DFT results

We ran GGA-PBE on monoclinic Sn2GeN4 (P21/m) (remark: doubtful: it includes the strain energy of another functional's geometry) and found that its ΔE_mix vs. P63/m Ge3N4 and P63/m Sn3N4 is 35.94 meV per atom.
When monoclinic Sn5GeN8 (Pm) is calculated with PET-MAD-S 1.6+D3(BJ) (machine-learned potential) (remark: doubtful: the cell and its end members may not have kept one structure), the ΔE_mix vs. P63/m Ge3N4 and P63/m Sn3N4 is 32.59 meV per atom.